First-principles data

formula & case & theory & remark & S$_{HR}$ in charge state -1, from the geometry of charge state -2 & 1D effective phonon energy ħΩ, charge -1, -1/-2 CCD [meV] & S$_{HR}$ in charge state -2, from the geometry of charge state -1 & 1D effective phonon energy ħΩ, charge -2, -1/-2 CCD [meV] & spectral width of the emission at T = 0 K (h⁺ capture, initial q = -2) [eV] \\
\hline
elemental silicon-I & Zn-O pair (Zn$_\text{Si}$–O$_\text{i}$), net magnetization 1 μB (q = -1), 0 μB (q = -2) & hybrid DFT (HSE06) & the pair isn't bound at some charges; one vibration describes it poorly; such values missed their lab check & 16 & 22 & 12 & 25 & 0.12 \\